DFT results

* Ti$_{2}$Fe$_{3}$Si (P6$_{3}$/mmc): r²SCAN volume 12.9 Å³/atom
* Ti2Co2In (P4/mbm): r²SCAN formation energy -0.26 eV/atom
* Hf$_{3}$Sn (Pm$\bar{3}$m): r²SCAN formation energy -0.27 eV/atom
* Sb$_{2}$Po (P$\bar{3}$m1): r²SCAN+rVV10 density 7.58 g/cm³, energy above competing phases 6 meV/atom, cohesive energy 2.68 eV/atom, states at Fermi level 0.05 per eV per atom
* NiPdF$_{4}$ (Pmn2$_{1}$): r²SCAN+U volume 12.4 Å³/atom
* TiIrF5 (P-1): r²SCAN+U (remark: the magnetic order is undecided) net magnetic moment 0.07 μB/atom
* ZrP$_{2}$S$_{6}$ (P4$_{2}$/m): HSE06 calculated band gap 2.50 eV
* Fr$_{3}$NaPt$_{2}$BiSb$_{3}$ (Pm), (1 0 0) slab: r²SCAN+rVV10 surface energy 0.25 J/m2